## TiNbVZn [P4mm, no. 99]
DFT-r2SCAN results
average interband contribution to Im(ε) in the 800–2500 nm range: 45

## ScIr2Ga3 [Cmcm, no. 63]
DFT-r2SCAN results
Sc 3d orbital occupancy per atom: 1.7
band center ε_3d − EF of occupied Sc states: -2.38 eV
Ir 5d orbital occupancy per atom: 8.1
band center ε_5d − EF of occupied Ir states: -3.23 eV
Ga 4s orbital occupancy per atom: 1.1
band center ε_4s − EF of occupied Ga states: -7.33 eV